First-principles data

- the aqueous cleavage of the Sn-O bond of Sn(OH)3-OSn(OH)3 (a cluster model of SnO2) by HF, 3 further explicit waters, etchant at 1 mol/L, a path on which the metal first binds the new group: PBE0-D3(BJ)/SMD//B3LYP-D4 (remark: this method missed its lab check; the change with temperature is unreliable; the metal has fewer neighbors than in many solids, so may react far more easily than its film; the metal may hold too few waters; ωB97M-V's barriers on metals are below measured ones; forms with a further bridge, which can be much lower, were left out) log10(k$_{Eyring}$/s⁻¹) per bond at 80 °C with 1 mol/L etchant 6.2
- the aqueous cleavage of the In-N bond of In(OH)2(H2O)-NHIn(OH)2(H2O) (a cluster model of InN) by HF2⁻, 3 further explicit waters, etchant at 1 mol/L, a path on which the metal first binds the new group: r²SCAN-D4/SMD//B3LYP-D4 (remark: this method missed its lab check; the change with temperature is unreliable; the metal has fewer neighbors than in many solids, so may react far more easily than its film; the metal may hold too few waters; ωB97M-V's barriers on metals are below measured ones; forms with a further bridge, which can be much lower, were left out) log10(k$_{Eyring}$/s⁻¹) per bond at 80 °C with 1 mol/L etchant 2.3
- the aqueous cleavage of the Si-N bond of Si(NH2)-NH at a corner of the cage Si4(NH)6, whose other corners bear H (a cluster model of silicon nitride) by H3PO4, 3 further explicit waters, etchant at 1 mol/L, direct path with no adduct: LC-ωPBE-D3(BJ)/SMD//B3LYP-D4 (remark: this method missed its lab check; the change with temperature is unreliable; ωB97M-V's Si-N barriers are far below those from measured etch rates) log10(k$_{Eyring}$/s⁻¹) per bond at 80 °C with 1 mol/L etchant 10.2, log10(k$_{Eyring}$/s⁻¹) per bond at 160 °C with 1 mol/L etchant 9.6
- the aqueous cleavage of the Si-O bond of Si(OSiH3)F2-OSiH3 (a cluster model of SiO2) by H2O2 (keeping its O-O bond), 3 further explicit waters, etchant at 1 mol/L, associative path: PBE0-D3(BJ)/SMD//B3LYP-D4 (remark: this method missed its lab check; the change with temperature is unreliable) log10(k$_{Eyring}$/s⁻¹) per bond at 80 °C with 1 mol/L etchant -0.2
- the aqueous cleavage of the Si-Ge bond of SiH2F-GeH3 (a cluster model of SiGe) by OH⁻, 3 further explicit waters, etchant at 1 mol/L, associative path: r²SCAN-D4/SMD//B3LYP-D4 (remark: this method missed its lab check; the change with temperature is unreliable; rough, as its top isn't a saddle; ωB97M-V's barriers for Ge and SiGe are far above those from measured etch rates) log10(k$_{Eyring}$/s⁻¹) per bond at 80 °C with 1 mol/L etchant 6.6
- the aqueous cleavage of the Si-O bond of SiF2-O in the ring SiF2O(SiH2O)3 (a cluster model of SiO2) by acid hydrolysis with H3O⁺, 3 further explicit waters, etchant at 1 mol/L, associative path: LC-ωPBE-D3(BJ)/SMD//B3LYP-D4 (remark: this method missed its lab check; the change with temperature is unreliable; probably too high, as the hydronium must stay beside the bond) log10(k$_{Eyring}$/s⁻¹) per bond at 80 °C with 1 mol/L etchant -0.7, log10(k$_{Eyring}$/s⁻¹) per bond at 160 °C with 1 mol/L etchant -0.4
- cleavage of the Zr-O bond in Zr(OH)$_3$-OSi(OH)$_3$ (a model cluster for Zr silicate) by aqueous HCl, explicit solvation by 3 extra waters, 1 molar etchant in preassociated form, bond from metal to entering group formed first: r²SCAN-D4/SMD//B3LYP-D4 (remark: this method missed its lab check; the change with temperature is unreliable; the vibrations don't confirm a saddle; the metal has fewer neighbors than in many solids, so may react far more easily than its film; the metal may hold too few waters; ωB97M-V's barriers on metals are below measured ones; forms with a further bridge, which can be much lower, were left out) log10 of the per-bond transition state theory rate in s⁻¹ at 80 °C with 1 M preformed etchant complex 3.3
- aqueous cleavage of the Si-O bond of Si(OSi(OH)3)2F-OSi(OH)3 (a cluster model of SiO2) by water (helped by H3PO4), microsolvated by 3 extra waters, 1 mol/L etchant, associative route: LC-ωPBE-D3(BJ)/SMD//B3LYP-D4 (remark: this method missed its lab check; the change with temperature is unreliable) log10(k$_{Eyring}$/s⁻¹) per bond at 80 °C with 1 mol/L etchant 1.2, log10(k$_{Eyring}$/s⁻¹) per bond at 160 °C with 1 mol/L etchant 1.0
- Si(OH)$_3$–OSiH$_3$ + H2O (aqueous Si–O cleavage, SiO$_2$ cluster model), neat H₂O, associative path, 4 added explicit H₂O: PBE0-D3(BJ)/SMD//B3LYP-D4 (remark: this method missed its lab check; the change with temperature is unreliable) log10 of the Eyring rate constant per bond (s⁻¹) in pure water at 80 °C -0.8, log10 of the Eyring rate constant per bond (s⁻¹) in pure water at 160 °C -0.3
- the aqueous cleavage of the Ge-Si bond of Ge(OSiH3)3-SiH3 (a cluster model of SiGe under its native oxide) by water, 3 further explicit waters, in pure water, direct path with no adduct: PBE0-D3(BJ)/SMD//B3LYP-D4 (remark: this method missed its lab check; the change with temperature is unreliable; ωB97M-V's barriers for Ge and SiGe are far above those from measured etch rates) log10 of the Eyring rate constant per bond (s⁻¹) in pure water at 80 °C -14.1, log10 of the Eyring rate constant per bond (s⁻¹) in pure water at 160 °C -10.6
- the aqueous cleavage of the Si-Cl bond of Si(SiH3)3-Cl (a cluster model of silicon after a halogen's etch) by F⁻, no further explicit waters, etchant at 1 mol/L, direct path with no adduct: LC-ωPBE-D3(BJ)/SMD//B3LYP-D4 (remark: this method missed its lab check; the change with temperature is unreliable; rough, as its top isn't a saddle; with so few waters the separated reactants lie too high, so the etchant seems too reactive) log10(k$_{Eyring}$/s⁻¹) per bond at 80 °C with 1 mol/L etchant 8.4
- aqueous reaction between HF and Si(CH$_2$SiH$_3$)F$_2$-CH$_2$SiH$_3$ (a cluster analogue of SiC or SiCO) that breaks the Si–C linkage, microsolvated by 3 extra waters, 1 mol/L etchant, associative route: r²SCAN-D4/SMD//B3LYP-D4 (remark: this method missed its lab check; the change with temperature is unreliable) log10(k$_{Eyring}$/s⁻¹) per bond at 80 °C with 1 mol/L etchant -9.7
- the aqueous cleavage of the Ge-N bond of Ge(OH)3-NH2 (a cluster model of the oxidised surface of a nitride of Ge) by HCl, 3 further explicit waters, etchant at 1 mol/L, its parts already together, associative path: r²SCAN-D4/SMD//B3LYP-D4 (remark: this method missed its lab check; the change with temperature is unreliable) log10 of the per-bond transition state theory rate in s⁻¹ at 80 °C with 1 M preformed etchant complex 6.7
- Ge–Ge bond oxidation in GeH$_2$(GeH$_3$)-GeH$_3$ (a germanium cluster model) by HOCl in aqueous solution, oxidation in a single elementary step, 1 molar etchant, 3 more waters included explicitly: LC-ωPBE-D3(BJ)/SMD//B3LYP-D4 (remark: this method missed its lab check; the change with temperature is unreliable; B3LYP-D4 and ωB97M-V disagree, so the saddle may be misplaced; ωB97M-V's barriers for Ge and SiGe are far above those from measured etch rates) log10(k$_{Eyring}$/s⁻¹) per bond at 80 °C with 1 mol/L etchant -14.2
- Si-H bond oxidation by HO$_2$⁻ in water (Si cluster model SiH(SiH$_3$)$_2$-H), 3 additional explicit water molecules, 1 M etchant, stepwise oxidation: ωB97M-V/C-PCM//B3LYP-D4 (remark: this method missed its lab check; the change with temperature is unreliable; probably too high, as this functional overestimates saddles with a long O-O bond) log10(k$_{Eyring}$/s⁻¹) per bond at 80 °C with 1 mol/L etchant -0.1
- the aqueous cleavage of the Si-N bond of Si(NHSiH3)(OSiH3)(OH)-NHSiH3 (a cluster model of silicon oxynitride) by OH⁻, 3 further explicit waters, etchant at 1 mol/L, associative path: PBE0-D3(BJ)/SMD//B3LYP-D4 (remark: this method missed its lab check; the change with temperature is unreliable; ωB97M-V's Si-N barriers are far below those from measured etch rates) log10(k$_{Eyring}$/s⁻¹) per bond at 80 °C with 1 mol/L etchant 4.6